Simulation summary

Calculations on Mg at the Σ27(115)[1-10] STGB in fcc Cu (one solute atom per 1.00 nm²) with PBEsol (remark: the same calculation in r2SCAN missed its lab check) yield a segregation energy from a substitutional site in bulk Cu (negative if bound) (most stable site) of -0.52 eV.